Simulation summary

Sn₂PdAu(11-20) surface (space group P-3m1, no. 164), 8.5 Å thick / PW91 / density of electronic states g(E) within roughly 0.2 eV on either side of the Fermi level 0.535 states/eV per atom
MnS2 (space group Pa-3), (001) surface, 5.5 Å film / DFT (PBE) (remark: doubtful) / density of electronic states g(E) within roughly 0.2 eV on either side of the Fermi level 0.173 states/eV per atom / spin polarization near the Fermi level -99.70 %
Al₂Cd(100) surface (space group Immm, no. 71), 13.0 Å thick / DFT (PBE) (remark: doubtful) / density of electronic states g(E) within roughly 0.2 eV on either side of the Fermi level 0.377 states/eV per atom
AlNiZr(10-10) surface (space group P-62m, no. 189), 11.9 Å thick / DFT-LDA / density of electronic states g(E) within roughly 0.2 eV on either side of the Fermi level 0.717 states/eV per atom